First-principles data

elementary step SiH3N(CH3)2* ⟶ N(CH3)2* + SiH3* on NiSi2(111) (Si termination) precovered with 5.2 CH2CHCH2/nm², slab cell with a surface area of 1.15 nm²
functional: optB88-vdW//rev-vdW-DF2
remark: the same calculation in rev-vdW-DF2 missed its lab check on clean surfaces' barriers; the surface itself rearranges; the layer has a lower arrangement that the search missed; the barrier may be too high, as the path starts above the reactants' lowest state; the search may have missed a lower arrangement of the layer; the path may rise further; only an estimate, as no saddle converged
reaction barrier measured from the adsorbed reactant: 2.56 eV

clean rutile SnO2(110), ordered monolayer of the alcohol C10H5F17O (R-OH → RO* + H*, R = 1H,1H,2H,2H-perfluorodecyl, H* on a surface anion), grafting density 1.86 molecules/nm², 2 per simulation cell
functional: BEEF-vdW on rev-vdW-DF2 geometries
remark: not checked against measurements; sensitive to the slab's thickness
average reaction energy per adsorbate (uncoated surface and gas as reference, negative = favourable): -2.24 eV

H interstitial defect in the vicinity of the orthorhombic HfO2(100)/a-SiO2 interface, 1.9 Å into the amorphous SiO2 from interface 1, bonded to 1 O at charge +1, bonded to 1 Si at charge -1, Fermi level at the VBM of orthorhombic HfO2, against H2 molecules
functional: HISS
remark: one site in one model; the H stays a proton, with its electrons on the stack's own atoms; not checked against measurements
E^f (q = 0): 1.78 eV

Si, substitutional platinum neighboring substitutional bismuth (Pt_Si–Bi_Si), charge 0, spin 1/2, about Cs symmetry, nucleus: Bi with 3 Si at 2.62 to 2.63 Å and 1 Pt at 2.65 Å, part of the defect, 2.65 Å from the atom with the most spin
functional: PBEsol on HSE06 geometries
remark: the ground state is unsure
spin-up minus spin-down electron count in the atom's Voronoi cell: 0.101 electrons

MoOCl3(ads) → MoCl3(ads) + O(ads) on Mo(110) at a NH precoverage of 10.7 nm⁻², slab cell with a surface area of 1.12 nm²
functional: rev-vdW-DF2
remark: the layer rearranges into a higher form than its reference, and a lower one may exist; further bonds break past the saddle
d(Mo–O) at the transition state for the bond being cleaved: 2.86 Å
TS imaginary mode frequency with a frozen slab (absolute value): 43 1/cm
net adsorbate charge at the transition state from Bader analysis: -1.68 e
ΔE_ZPE‡ for the forward reaction: -0.01 eV

W (Im-3m), Mn solute substituting for W at the 71° mixed dislocation with Burgers vector 1/2⟨111⟩, slip vector 1/2⟨111⟩ on (110), line sense along ⟨111⟩, one defect per 8.2 Å of dislocation length
functional: DFT-PBEsol
remark: the same calculation in r2SCAN missed its lab check
defect–dislocation interaction energy, with attraction counted as positive: 1.33 eV

(101) surface of α-cristobalite SiO2 with 4.9 Q³ silanols/nm², band of the twist of CH2 bonded to C and N (one mode per cell) at the reacting site before the step O-Hf(NEtMe)(OH)2* + H2O → O-Hf(OH)3* + HNEtMe (earlier: Hf(NEtMe)4 binds at O-H and loses NEtMe as HNEtMe, then H2O replaces the grafted group's NEtMe with OH, releasing HNEtMe (twice)), 1.6 nm² per periodic cell
functional: DFT-PBEsol
remark: not checked against measurements
per-cell infrared absorption intensity for light polarized normal to the surface: 1.3 km/mol

amorphous oxide of In and Zn in the atomic ratio 2:1, O atom (bonded to 3 In and 1 Zn at 2.10 to 2.23 Å), defect-free quenched configuration #3
functional: r2SCAN with semicore states
remark: such values missed their lab check; a learned potential made the glass
¹⁷O QCC (C_Q): -2.14 MHz

amorphous oxide of Ga and Zn in the atomic ratio 1:5, O atom (of a hydroxyl; neighbours Zn at 2.02 Å (which has 4 O), Zn at 2.06 Å (5 O), Zn at 2.06 Å (4 O); H at 0.975 Å; 0.97 Å from the defect) at interstitial H (charge +1; as a hydroxyl; nearest metals Zn at 2.4 Å, Zn at 2.4 Å, Zn at 2.5 Å, Zn at 2.6 Å and Zn at 2.8 Å), broadening width 1 eV, energies corrected to reproduce the experimental peak in ZnO
functional: LAK with a full core hole on r2SCAN geometries
remark: not checked against measurements; a learned potential made the glass; includes a lasting rearrangement of the glass
maximum cross-section σ_max of the 1st of 3 O K-edge absorption peaks: 1.31 Mb
peak absorption cross section at the oxygen K edge (2nd peak out of 3): 1.27 Mb
O K-edge XANES peak cross-section (peak 3 of 3): 0.41 Mb

orthorhombic Hf0.5Zr0.5O2 thin film between (111)-oriented TiN electrodes, with 5.6 additional oxygen atoms per square nanometer, added Al atom (bonded to 4 O at 1.78 to 1.82 Å; 3.1 Å into the orthorhombic Hf0.5Zr0.5O2 from the electrode's outer plane that the polarization points away from) at Al on Zr's site (3.1 Å into the orthorhombic Hf0.5Zr0.5O2 from the electrode's outer plane that the polarization points away from) in a stack
functional: PBEsol ΔSCF on r2SCAN geometries
remark: atoms' shifts narrowly missed their lab check; one small model of the interface; the oxide has a head-to-head domain wall; the oxide's binding energies are probably too high
Al 2p BE (vs. EF, calibrated to one measured line): 75.19 eV

F-43m phase of ZnSe with Cl-for-Se substitution at 6.25% of the Se positions (doping level 1.4×10²¹ cm⁻³), neutral dopants in a periodic supercell, undoped r2SCAN lattice parameters, without SOC
functional: HSE06 on r2SCAN geometries
remark: not checked against measurements
penetration of the Fermi level into the rigid conduction band of the undoped host filled with as many electrons: 1.405 eV
Fermi-level density of states N(EF) for the same number of electrons in rigid host bands: 5.7e+21 per eV per cm³

reaction Ru(hfac)2(CO)2* → Ru(CF3C(O)CC(CF3)O)(hfac)(CO)2* + H* on Ru(0001) precovered with 3.8 NH per nm², 1.59 nm² cell, hfac: hexafluoroacetylacetonate
functional: r2SCAN+rVV10//rev-vdW-DF2
remark: the same calculation in rev-vdW-DF2 missed its lab check on clean surfaces' barriers
reaction barrier measured from the adsorbed reactant: 0.79 eV
ΔETS relative to the clean surface (gas-phase reference for both): 0.31 eV

surfaceward diffusion of H at RhSi(011) with the MnP structure (Si termination), axes b < a < c, the most weakly bound atom of an adsorbed layer of 10.1 H atoms/nm² (8 per cell), with the others left on the surface, from its most stable site 2.15 to 4.3 Å deep to that up to 2.15 Å deep
functional: rev-vdW-DF2
remark: not checked against measurements
overall energy barrier without zero-point correction: 0.35 eV
zero-point energy correction to the barrier: -0.02 eV
pre-exponential factor k0 of the rate coefficient at 300 °C: 1.1e+13 s⁻¹

ZnO (wurtzite), Ca content 41.7% of cation sites, zero stress, single Zn28Ca20O48 SQS, homogeneous polarization switching via the nonpolar h-BN-like phase
functional: DFT-PBEsol
remark: not checked against measurements
polarisation switching barrier: 32.8 meV per formula unit
total energy change on polarization reversal with the dopant configuration frozen: -6.3 meV per formula unit
ferroelectric polarization Ps along c, half of the total reversal 2P_s: 59.9 μC/cm2

Sb adatom on a freestanding GaSe monolayer
functional: rev-vdW-DF2
remark: not checked against measurements
binding energy of the free neutral atom to the sheet (positive if bound): 0.26 eV

Si2N2O, primary knock-on silicon atom, sinoite-type, a > b > c, 3 N + 1 O coordinated site, 200 atoms, T = 0 K, PKA direction [-1 0.3 -0.33], 23° off the closest bond, passing 0.6 Å from the O atom 1.5 Å ahead, one run with a 32.6 eV recoil
functional: r2SCAN molecular dynamics
final number of nitrogen vacancies (V_N): 0.00
final number of oxygen vacancies (V_O): 1
final number of silicon vacancies (V_Si): 0.00
final count of defect atoms (interstitials + shifted atoms + antisites): 1
N_repl (same-species replacements): 0.00
final distance of the primary recoil atom from its original lattice site: 0.3 Å

C (Fd-3m), O on C's site next to O on C's site, charge -1, spin 1/2, about Cs symmetry, nucleus: C with 4 C at 1.48 to 1.55 Å, 1.48 Å from the atom with the most spin, mean of 2 alike
functional: DFT-HSE06
carbon-13 contact hyperfine coupling: -27.7 MHz
b(¹³C) (where A∥ = a + 2b): 1.13 MHz
spin-up minus spin-down electron count in the atom's Voronoi cell: -0.004 electrons
s-orbital spin population in the atom's PAW sphere: -0.004 electrons
integrated p spin density inside the atomic PAW sphere: -0.018 electrons

Br adsorbed on clean Rh(100), coverage 10.5 nm⁻², 1.15 nm² slab cell
functional: r2SCAN+rVV10
remark: a rebuilt layer, which a real surface needn't reach; its electronic state is in doubt; r2SCAN+rVV10's magnetism here may be an artefact
nbb,broken per simulation cell: 8

surface-hydroxylated m-HfO2(-111) (2.3 OH_t and 2.3 OH_br per nm²), C atom (in C4H12N2Sn; bonded to 3 H and N; one of 4 alike) of the adsorbed product of the step O-H* + O-Sn(NMe2)3* → (O)2Sn(NMe2)2* + HNMe2 (earlier: Sn(NMe2)4 binds at O-H and loses NMe2 as HNMe2), coverage 0.76 × 10¹⁴ cm⁻²
functional: PBEsol ΔSCF on r2SCAN+rVV10 geometries
remark: its lab check passed, but had no case like this; the product may have lower forms
C 1s binding energy (referenced to the vacuum level of the adsorbate-free surface, calibrated to one measured line): 290.50 eV

Si0.5Ge0.5(100), with OH on each dimer's Si and H on its Ge, on alternate sides of the row, reaction O-H* + TiCl4 → O-TiCl3* + HCl (first ligand exchange), 1.22 nm² cell
functional: RPBE//r2SCAN+rVV10
remark: r2SCAN+rVV10 missed its lab check on barriers; one random arrangement of the alloy
Ea (relative to the adsorbed state): 0.45 eV
TS energy vs. separated reactants: 0.79 eV
reverse barrier height with respect to the products in their adsorbed state: 0.41 eV
overall activation energy, largest rise from any state to a later one, with desorption included: 0.79 eV

the gas-phase reaction HfCl4 + B(OH)(OSiH3)2 → Hf(OB(OSiH3)2)Cl3 + HCl, second reactant: a molecular model of boron's hydroxyl; surface modeled: silica
functional: r2SCAN-D4//ωB97X-D3(BJ)
remark: not checked against measurements; the new group bends back onto the metal, which a surface may not allow
heat of reaction ΔH at 298 K: 3.2 kJ mol⁻¹

gaseous GeCl2(NH2)2
functional: ωB97X-D3(BJ)
dipole moment: 1.84 D

4H-SiC (P63mc), interstitial oxygen neighboring a titanium dopant on a silicon site (O_i–Ti_Si), 4H polytype, charge -1, spin 1/2, on the quasi-cubic site of Si, about Cs symmetry, nucleus: Si with 4 C at 1.84 to 1.92 Å, 2.96 Å from the atom with the most spin
functional: DD-PBE0 on HSE06 geometries
remark: this charge is never the stable one; sensitive to the k-mesh; rough, as it's sensitive to the k-mesh; the isotropic part lacks core polarization
²⁹Si Fermi contact term: 3.25 MHz
²⁹Si dipolar hyperfine coupling T (A∥ = a_iso + 2T): -2.51 MHz

decomposition of adsorbed Ni(cyclo[CCHCHCHCH])(CH2CHCH2) to adsorbed Ni(CH2CHCH2) and adsorbed cyclo[CCHCHCHCH] on the aluminum-terminated (100) surface of NiAl
functional: RPBE//rev-vdW-DF2
remark: this method puts whole depositions too far uphill; an adsorbate's ring lies on the surface, and has nearly left its metal
reaction energy with each species adsorbed separately: -0.57 eV

amorphous oxide of In and Ga in the atomic ratio 1:5, Ga atom (bonded to 5 O; 2.21 Å from the defect) at an O vacancy (charge 0; the missing O was bonded to 3 Ga; nearest metals Ga at 1.4 Å, Ga at 1.8 Å, Ga at 2.2 Å, Ga at 3.4 Å and Ga at 3.4 Å)
functional: DFT-r2SCAN
remark: not checked against measurements; a learned potential made the glass; with the core hole its sign may differ
initial-state Ga 1s core-level shift (CLS) from the mean Ga binding energy in the defect-free film: 0.51 eV
defect-induced initial-state shift in the Ga 1s binding energy of the same atom: 0.38 eV

gas-phase oxygen atom transfer reaction PtCl2(CO)2 + N2O → PtOCl2(CO)2 + N2
functional: PBE0-D3(BJ)//ωB97X-D3(BJ)
remark: the same calculation in ωB97M-V missed its lab check on transition metals' reaction enthalpies; a species has a lower, rearranged form; strong spin-orbit coupling is left out
heat of reaction ΔH at 298 K: 179.7 kJ mol⁻¹

Pca2_1 ZrO2:(Y,Gd) with 3.12% Y and 3.12% Gd on the cation sublattice and 1.56% charge-compensating V_O on the O sublattice, fully relaxed, one Zr30YGdO63 special quasirandom structure (SQS), single-domain, x_1 along the long axis and x_3 along P, with P referenced to fluorite
functional: DFT-PBEsol
remark: not checked against measurements
piezoelectric tensor component d33: -2.6 pm/V
piezoelectric tensor component d31: -1.2 pm/V
piezoelectric tensor component d32: -3.4 pm/V
piezoelectric tensor component d15: -2.6 pm/V
piezoelectric tensor component d24: 9.7 pm/V
effective piezoelectric coefficient d33,f of a clamped film along c: -4.13 pm/V

amorphous In-Zn oxide (In:Zn = 5:1), In atom (bonded to 5 O; 3.42 Å from the defect) at an O vacancy (charge +2; the missing O was bonded to 3 In and 1 Zn; nearest metals In at 2.2 Å, In at 2.3 Å, Zn at 2.7 Å, In at 2.7 Å and In at 3.4 Å)
functional: DFT-r2SCAN
remark: such values missed their lab check, which had only other elements; a learned potential made the glass
C_Q(¹¹⁵In): 313 MHz
EFG tensor asymmetry: 0.37

short-circuited Ru(0001)/HfO2(111)/Ru(0001) capacitor with a polar Pca2_1 film, 6 cation planes thick, hcp Ru strained to fit the film, abrupt single-domain model, polarization counted from cubic fluorite, with 1 O added for each outermost cation at its top interface, polarized toward the top interface
functional: PBEsol on r2SCAN+rVV10 geometries
remark: the same calculation in HSE06 missed its lab check
electron barrier height for polarization directed away from the interface: 1.88 eV
electron Schottky barrier height with polarization pointing toward the interface: 2.65 eV
p-type Schottky barrier with polarisation pointing away from the interface: 2.50 eV
hole injection barrier at the electrode to which the polarization points: 1.74 eV

low-density amorphous InGaZnO4 (5.24 g/cm³), O atom (bonded to 2 In and 2 Zn; 2.96 Å from the defect) at an O vacancy holding two H (charge 0; as two H on metals; the missing O was bonded to 1 In, 1 Ga and 1 Zn; nearest metals Ga at 1.7 Å, Zn at 2.0 Å, In at 2.6 Å, Zn at 3.0 Å and In at 3.6 Å)
functional: DFT-r2SCAN
remark: such values missed their lab check; a learned potential made the glass; includes a lasting rearrangement of the glass
¹⁷O QCC (C_Q): 3.44 MHz
EFG tensor asymmetry: 0.69

near-interfacial V_O in an amorphous ZrO2/Al2O3 bilayer, both layers amorphous, 5.4 angstroms inside the ZrO2 (amorphous) from interface 1
functional: TASK
remark: one site in one model; a metastable level in HSE06; the same calculation in HSE06 missed its lab check
+1/0 CTL referenced to the VBM of amorphous ZrO2: 3.67 eV

amorphous oxide of In and Zn in the atomic ratio 1:2, O atom (bonded to 3 In and 1 Zn; 2.37 Å from the defect) at an O vacancy with two H 4.1 and 4.2 Å away (charge 0; as two H on metals; the missing O was bonded to 4 In; the metals nearest to the vacant site are In at 2.3 Å, In at 2.6 Å, In at 2.6 Å, In at 2.8 Å and Zn at 3.0 Å)
functional: DFT-r2SCAN
remark: such values missed their lab check; a learned potential made the glass
¹⁷O QCC (C_Q): 2.92 MHz
EFG tensor asymmetry: 0.28